Computed values

At the PET-OMat-S (machine-learned potential) level, trigonal Al2InN3 (#164) (+2% equibiaxial strain in (0001)) shows a strain-induced change in total energy of 13.30 meV per atom and an average in-plane normal stress (+ tensile, − compressive) of 10.34 GPa.

According to PET-OMAD-S (machine-learned potential), trigonal CdZn7S6Te2 (#156) (+1% equibiaxial strain in (11-20)) has a strain-induced change in total energy of 1.546 meV per atom and an average in-plane normal stress (+ tensile, − compressive) of 1.118 GPa.

According to PBE, Hf2NbO6 (P-3m1) (-3.6% uniaxial strain along [0001]) has a strain-induced change in total energy of 7.447 meV per atom and a stress along the uniaxial loading direction (positive for tension) of -5.814 GPa.

According to PBEsol, HfO2 (P42/nmc) (-3.6% biaxial strain in the (001) plane) (remark: doubtful) has a strain-induced change in total energy of 57.99 meV per atom.

At the Vashishta (force field) level, orthorhombic SiO2 (silica) (#33) (+2.4% uniaxial deformation along [010]) shows a strain-induced change in total energy of 0.892 meV per atom and a stress along the uniaxial loading direction (positive for tension) of 0.845 GPa.

At the GFN1-xTB (tight binding) level, rhombohedral Ti2CN (#166) (+3% equibiaxial strain in (0001)) shows a strain-induced change in total energy of 23.21 meV per atom and an average in-plane normal stress (+ tensile, − compressive) of 12.18 GPa.

According to SevenNet-0 (machine-learned potential), tetragonal LaPd2Ge2 (#139) (shear strain of +2.25% between the [100] and [001] directions) has a strain-induced change in total energy of 0.867 meV per atom and a shear stress of 0.638 GPa.

According to PBE, zinc-blende Si0.5Ge0.5 (+2.4% equibiaxial strain in (110), other strain components zero) has a strain-induced change in total energy of 14.24 meV per atom and an average in-plane normal stress (+ tensile, − compressive) of 4.082 GPa.

According to PBEsol, brookite titanium dioxide (#61) (+1.2% equibiaxial strain in (001)) has a strain-induced change in total energy of 2.698 meV per atom and an average in-plane normal stress (+ tensile, − compressive) of 3.693 GPa.

According to MACE-MPA-0 (machine-learned potential), cubic ordered In0.75Ga0.25As (#215) (ε = +1.6% along [111], all other strain components zero) has a strain-induced change in total energy of 2.174 meV per atom and a stress along the uniaxial loading direction (positive for tension) of 1.523 GPa.

At the Stillinger-Weber (force field) level, trigonal ordered CdS0.5Te0.5 (#156) (-0.75% equibiaxial strain in (0001)) shows a strain-induced change in total energy of 0.959 meV per atom and an average in-plane normal stress (+ tensile, − compressive) of -0.704 GPa.

At the PET-OMat-S (machine-learned potential) level, GeSiP2 (Cm) (+4.5% biaxial strain in the (010) plane) shows a strain-induced change in total energy of 34.92 meV per atom and an average in-plane normal stress (+ tensile, − compressive) of 6.609 GPa.

According to PET-OMAD-S (machine-learned potential), chalcopyrite CuBS2 (+2.4% equibiaxial strain in (001), other strain components zero) has a strain-induced change in total energy of 12.89 meV per atom and an average in-plane normal stress (+ tensile, − compressive) of 5.916 GPa.

According to PBE, chalcopyrite CuInSe2 (I-42d) (+4.5% uniaxial strain along [110], other dimensions held) has a strain-induced change in total energy of 12.62 meV per atom and a stress along the uniaxial loading direction (positive for tension) of 3.605 GPa.

According to PET-OMat-S (machine-learned potential), orthorhombic MgSn2Cd2S5 (#44) (+1.6% equibiaxial strain in (010)) has a strain-induced change in total energy of 4.220 meV per atom and an average in-plane normal stress (+ tensile, − compressive) of 1.845 GPa.

According to CHGNet 0.3.0 (machine-learned potential), tetragonal TiNbO4 (#119) (+1.2% equibiaxial strain in (001)) has a strain-induced change in total energy of 2.077 meV per atom and an average in-plane normal stress (+ tensile, − compressive) of 2.246 GPa.